DFT results

[GGA-PBEsol] TiPtAl₅ in P4/mmm: volume per atom = 16.2 Å³ per atom